Calculated properties

HSE06+D3 gives a sheet of Hf3S4SeTe in Cm, No. 8 (2 ML) an average nearest-neighbour interatomic distance of 2.575 angstrom, a vertical height h between the lowest and highest atoms of 9.722 angstrom and a mean interlayer spacing ⟨d⟩ of 6.386 angstrom. PBEsol predicts that a (11-20) film of IrRhNi2Al4 (thickness ≈ 8 Å, indexed as {110} in the underlying cubic cell, Ag substituted for the outermost Al) has an average nearest-neighbour interatomic distance of 2.469 angstrom, a vertical height h between the lowest and highest atoms of 7.053 angstrom and a nearest-neighbour distance from a substitution site to the rest of the slab of 2.584 angstrom. HSE06 predicts that the (11-20) surface of RbScTe2 in R-3m (8.5 Å film) has an average nearest-neighbour interatomic distance of 3.031 angstrom, a slab thickness between the outermost nuclei of 7.260 angstrom and a shortest interatomic distance of 2.776 angstrom. r2SCAN gives the (10-10) surface of LaScPd2Ga2 in P-3m1 (11.5 Å film) an average nearest-neighbour interatomic distance of 2.689 angstrom, a slab thickness between the outermost nuclei of 10.26 angstrom and a shortest interatomic distance of 2.462 angstrom. r2SCAN gives the (10-10) surface of Sc6PdSi2 in P-62m (18.9 Å film) an average nearest-neighbour interatomic distance of 2.755 angstrom, a slab thickness between the outermost nuclei of 17.49 angstrom and a shortest interatomic distance of 2.652 angstrom. r2SCAN gives the (10-10) surface of LaIrSn in P-62m (19.3 Å film) an average nearest-neighbour interatomic distance of 2.874 angstrom, a slab thickness between the outermost nuclei of 18.11 angstrom and a shortest interatomic distance of 2.693 angstrom. r2SCAN+D3(BJ) gives a sheet of bulk Janus 2H-MoSSe (3 ML) an average nearest-neighbour interatomic distance of 2.446 angstrom, a vertical height h between the lowest and highest atoms of 15.92 angstrom and a mean interlayer spacing ⟨d⟩ of 6.354 angstrom. PBEsol predicts that a (100) film of LaAgAsF (about 8 Å thick (on the ordered crystal's own axes), with Cl for the outermost F) has an average nearest-neighbour interatomic distance of 2.544 angstrom, a vertical height h between the lowest and highest atoms of 8.256 angstrom and a nearest-neighbour distance from a substitution site to the rest of the slab of 2.859 angstrom. r2SCAN gives the SrPd2Al(010) surface in Pmmn, No. 59 (10.3 Å thick layer) an average nearest-neighbour interatomic distance of 2.705 angstrom, a slab thickness between the outermost nuclei of 9.486 angstrom and a shortest interatomic distance of 2.513 angstrom. r2SCAN predicts that the Ir5Pd(10-10) surface in P-3m1, No. 164 (4.7 Å thick layer) has an average nearest-neighbour interatomic distance of 2.580 angstrom, a slab thickness between the outermost nuclei of 3.351 angstrom and a shortest interatomic distance of 2.548 angstrom. r2SCAN predicts that the SrMgGe3(110) surface in Cmcm, No. 63 (8.5 Å thick layer) has an average nearest-neighbour interatomic distance of 2.674 angstrom, a slab thickness between the outermost nuclei of 7.174 angstrom and a shortest interatomic distance of 2.451 angstrom. r2SCAN predicts that the Cu2NiAsS4(100) surface in I-42m, No. 121 (13.0 Å thick layer) has an average nearest-neighbour interatomic distance of 2.214 angstrom, a slab thickness between the outermost nuclei of 13.10 angstrom and a shortest interatomic distance of 2.149 angstrom. HSE06+D3 gives a sheet of AsO2 in Pnma (1 layer) an average nearest-neighbour interatomic distance of 1.707 angstrom, a vertical height h between the lowest and highest atoms of 5.494 angstrom, a unit cell dimension a of 5.309 angstrom and a b-axis lattice constant of 6.756 angstrom. r2SCAN gives the (10-10) surface of Y2Cu6Al in P-3m1 (13.9 Å film) an average nearest-neighbour interatomic distance of 2.530 angstrom, a slab thickness between the outermost nuclei of 12.40 angstrom and a shortest interatomic distance of 2.368 angstrom. r2SCAN predicts that the (11-20) surface of SrSnS3 in R-3 (6.8 Å film) has an average nearest-neighbour interatomic distance of 2.532 angstrom, a slab thickness between the outermost nuclei of 6.240 angstrom and a shortest interatomic distance of 2.386 angstrom. r2SCAN gives the ScPtPdZn(100) surface in I-4m2, No. 119 (4.1 Å thick layer) an average nearest-neighbour interatomic distance of 2.566 angstrom, a slab thickness between the outermost nuclei of 2.393 angstrom and a shortest interatomic distance of 2.544 angstrom. r2SCAN gives the BaCaPb(101) surface in P4/nmm, No. 129 (8.9 Å thick layer) an average nearest-neighbour interatomic distance of 3.299 angstrom, a slab thickness between the outermost nuclei of 8.273 angstrom and a shortest interatomic distance of 3.107 angstrom. r2SCAN predicts that the ScHfP2(110) surface in I4_1/amd, No. 141 (5.5 Å thick layer) has an average nearest-neighbour interatomic distance of 2.539 angstrom, a slab thickness between the outermost nuclei of 3.936 angstrom and a shortest interatomic distance of 2.447 angstrom. r2SCAN gives the (101) surface of TlInF3 in I4/mmm (12.7 Å film) an average nearest-neighbour interatomic distance of 2.249 angstrom, a slab thickness between the outermost nuclei of 12.26 angstrom and a shortest interatomic distance of 2.090 angstrom. PBEsol gives the (010) surface of Co5CuAl6 in Cmmm (6.1 Å film) an average nearest-neighbour interatomic distance of 2.414 angstrom, a slab thickness between the outermost nuclei of 4.339 angstrom and a shortest interatomic distance of 2.355 angstrom. r2SCAN gives the rutile WO2(101) surface in P4_2/mnm, No. 136 (4.7 Å thick layer) an average nearest-neighbour interatomic distance of 1.906 angstrom, a slab thickness between the outermost nuclei of 3.660 angstrom and a shortest interatomic distance of 1.874 angstrom. r2SCAN gives the Zr2Ta3Ir(10-10) surface in P6_3/mmc, No. 194 (4.8 Å thick layer) an average nearest-neighbour interatomic distance of 2.735 angstrom, a slab thickness between the outermost nuclei of 2.786 angstrom and a shortest interatomic distance of 2.557 angstrom. r2SCAN gives the Ir4Ni(10-11) surface in R-3m, No. 166 (7.0 Å thick layer) an average nearest-neighbour interatomic distance of 2.537 angstrom, a slab thickness between the outermost nuclei of 6.032 angstrom and a shortest interatomic distance of 2.499 angstrom. r2SCAN predicts that the (101) surface of Ti5AlSn2 in I4/mcm (11.5 Å film) has an average nearest-neighbour interatomic distance of 2.718 angstrom, a slab thickness between the outermost nuclei of 10.30 angstrom and a shortest interatomic distance of 2.605 angstrom. r2SCAN gives the (100) surface of Pd5In2Ge in Pbam (8.4 Å film) an average nearest-neighbour interatomic distance of 2.562 angstrom, a slab thickness between the outermost nuclei of 7.122 angstrom and a shortest interatomic distance of 2.419 angstrom. r2SCAN gives the CsCuBr3(100) surface in I4/mmm, No. 139 (7.3 Å thick layer) an average nearest-neighbour interatomic distance of 2.614 angstrom, a slab thickness between the outermost nuclei of 6.945 angstrom and a shortest interatomic distance of 2.290 angstrom. HSE06 predicts that the Cd2ZnS2Te(100) surface in Imm2, No. 44 (8.3 Å thick layer) has an average nearest-neighbour interatomic distance of 2.457 angstrom, a slab thickness between the outermost nuclei of 6.677 angstrom and a shortest interatomic distance of 2.294 angstrom. HSE06 predicts that the YAlCO(11-20) surface in P6_3mc, No. 186 (5.1 Å thick layer) has an average nearest-neighbour interatomic distance of 1.934 angstrom, a slab thickness between the outermost nuclei of 3.453 angstrom and a shortest interatomic distance of 1.728 angstrom. r2SCAN+rVV10 gives a sheet of ordered MoSe0.5Te1.5 in C2/m, No. 12 (2 ML) an average nearest-neighbour interatomic distance of 2.629 angstrom, a vertical height h between the lowest and highest atoms of 10.85 angstrom and a mean interlayer spacing ⟨d⟩ of 7.138 angstrom. PBEsol gives a (110) film of TaCuZn2 (about 8 Å thick, with Au for the outermost Cu) an average nearest-neighbour interatomic distance of 2.583 angstrom, a vertical height h between the lowest and highest atoms of 6.179 angstrom and a nearest-neighbour distance from a substitution site to the rest of the slab of 2.586 angstrom. r2SCAN gives the Zr4NbPd3(110) surface in P4/mmm, No. 123 (7.2 Å thick layer) an average nearest-neighbour interatomic distance of 2.803 angstrom, a slab thickness between the outermost nuclei of 4.870 angstrom and a shortest interatomic distance of 2.713 angstrom. r2SCAN gives the Ag4CuZn5(110) surface in P4/mmm, No. 123 (8.3 Å thick layer) an average nearest-neighbour interatomic distance of 2.638 angstrom, a slab thickness between the outermost nuclei of 6.594 angstrom and a shortest interatomic distance of 2.481 angstrom.